According to DFT-LDA, a neutral As vacancy (V<sub>As</sub>) (site 1 of 2) in Al<sub>4</sub>PAs<sub>2</sub>Sb (P3m1) (32-atom cell, from the pure elements) (remark: doubtful: it includes the strain energy of another functional's geometry) has a ΔE<sub>f</sub> of 3.9 eV.
At the r2SCAN meta-GGA level, a neutral native Hf interstitial (Hf<sub>i</sub>) in zinc-blende HfC (32-atom cell, Hf-rich) (remark: doubtful) shows a ΔE<sub>f</sub> of 3.4 eV.
At the r2SCAN meta-GGA level, a neutral Au-on-Ni antisite defect (Au<sub>Ni</sub>) (next to 1 Au, 3 Cu, 6 Ni and 4 Sn) in Ni<sub>4</sub>AuCuSn<sub>2</sub> (R-3m) (32-atom cell, from the pure elements) shows a ΔE<sub>f</sub> of 0.7 eV.
According to r2SCAN meta-GGA, a neutral O interstitial (O<sub>i</sub>) in W<sub>2</sub>Ta<sub>3</sub> (Fmmm) (35-atom cell, Ta-rich) has a ΔE<sub>f</sub> of -3.6 eV.
According to PET-MAD-S 1.6 (machine-learned potential), a neutral P vacancy (V<sub>P</sub>) (next to 4 Ti and 2 Zr) in a sheet of ZrTi<sub>3</sub>Te<sub>4</sub>P<sub>2</sub> (20-atom cell, from the pure elements) has a ΔE<sub>f</sub> of 4.2 eV.
At the r2SCAN+D3(BJ) level, a neutral Sb vacancy (site 3 of 3) in InSb3Te6 (Cm) (30-atom cell, from the pure elements) shows a ΔE<sub>f</sub> of 1.6 eV.
According to PET-OMat-S (machine-learned potential), a neutral As vacancy (V<sub>As</sub>) in BaPd<sub>2</sub>As<sub>2</sub> (P2/m) (30-atom cell, from the pure elements) (remark: doubtful: it relaxed to a cell whose proportions differ from the given one's by over 8%) has a ΔE<sub>f</sub> of 1.4 eV.
At the GGA-PBEsol level, a neutral H interstitial (H<sub>i</sub>) in O'3-NaNiO<sub>2</sub> (C2/m) (36-atom cell, from the pure elements) shows a ΔE<sub>f</sub> of 0.1 eV.
According to vdW-DF-cx, a neutral As vacancy (V<sub>As</sub>) in In<sub>2</sub>AlP<sub>2</sub>As (Imm2) (30-atom cell, from the pure elements) (remark: doubtful: it includes the strain energy of another functional's geometry) has a ΔE<sub>f</sub> of 3.3 eV.
At the GGA-PBE level, a neutral H vacancy (V<sub>H</sub>) in fluorite-type NbH<sub>2</sub> (Fm-3m) (48-atom cell, Nb-rich) shows a ΔE<sub>f</sub> of -0.1 eV.
At the DFT-LDA level, a neutral S vacancy (next to 2 Hf and 1 Zr) in a sheet of Hf2ZrS6 (27-atom cell, from the pure elements) (remark: doubtful: it includes the strain energy of another functional's geometry) shows a ΔE<sub>f</sub> of 3.4 eV.
According to r2SCAN meta-GGA, a neutral Pd-on-Si antisite defect (Pd<sub>Si</sub>) (site 2 of 2) in Pd<sub>2</sub>Si (P31m) (27-atom cell, Si-rich) (remark: doubtful: it includes the strain energy of another functional's geometry) has a ΔE<sub>f</sub> of 5.2 eV.
At the DFT-LDA level, a neutral native As interstitial (As<sub>i</sub>) in In<sub>3</sub>P<sub>2</sub>As (Pmm2) (24-atom cell, from the pure elements) (remark: doubtful: it includes the strain energy of another functional's geometry) shows a ΔE<sub>f</sub> of 2.4 eV.
At the GGA-PBE level, a neutral Fe-on-Mg antisite defect (Fe<sub>Mg</sub>) in MgFeO<sub>2</sub> (R-3m) (28-atom cell, from the pure elements) shows a ΔE<sub>f</sub> of 3.5 eV.
According to PBE+D3(BJ), a neutral missing selenium atom (next to 3 W) in WVS2Se2 (P3m1) (24-atom cell, from the pure elements) has a ΔE<sub>f</sub> of 2.9 eV.
At the SevenNet-l3i5 (machine-learned potential) level, a neutral Si vacancy (V<sub>Si</sub>) in NbSi<sub>2</sub> (P3<sub>2</sub>12) (27-atom cell, Si-rich) shows a ΔE<sub>f</sub> of 1.8 eV.
At the rev-vdW-DF2 level, a neutral native Hf interstitial (Hf<sub>i</sub>) in HfTiSe<sub>4</sub> (P-3m1) (24-atom cell, from the pure elements) (remark: doubtful: it includes the strain energy of another functional's geometry) shows a ΔE<sub>f</sub> of -1.4 eV.
According to r2SCAN meta-GGA, a neutral Au vacancy (V<sub>Au</sub>) in PdAu (R-3m) (under +0.8% of biaxial strain in the (0001) plane ({111} on the underlying cubic axes), 32-atom cell, Au-rich) (remark: doubtful: it includes the strain energy of another functional's geometry) has a ΔE<sub>f</sub> of 1.0 eV.
According to GGA-PBE, a neutral Ru vacancy (V<sub>Ru</sub>) in RuAl<sub>2</sub> (I4/mmm) (27-atom cell, Ru-rich) has a ΔE<sub>f</sub> of 2.8 eV.
According to MACE-MPA-0 (machine-learned potential), a neutral S vacancy (V<sub>S</sub>) (next to 3 In) in InGa<sub>3</sub>Se<sub>2</sub>S<sub>2</sub> (P3m1) (32-atom cell, from the pure elements) (remark: doubtful: it includes the strain energy of another functional's geometry) has a ΔE<sub>f</sub> of 1.8 eV.
According to DFT-LDA, a neutral Ge-on-Pd antisite defect (Ge<sub>Pd</sub>) in Heusler LiPd<sub>2</sub>Ge (Fm-3m) (32-atom cell, from the pure elements) (remark: doubtful: it includes the strain energy of another functional's geometry) has a ΔE<sub>f</sub> of 1.0 eV.
At the r2SCAN meta-GGA level, a neutral O interstitial in Cu3Ge (P-6m2) (36-atom cell, Cu-rich) (remark: doubtful: it includes the strain energy of another functional's geometry) shows a ΔE<sub>f</sub> of -0.9 eV.
At the GGA-PBE level, a neutral Al-on-Co antisite defect (Al<sub>Co</sub>) in Co<sub>4</sub>Al<sub>3</sub>Fe (Im-3m) (32-atom cell, from the pure elements) shows a ΔE<sub>f</sub> of 0.9 eV.
According to MACE-MPA-0 (machine-learned potential), a neutral In vacancy (V<sub>In</sub>) in NaCl-type InTe (32-atom cell, Te-rich) has a ΔE<sub>f</sub> of -0.2 eV.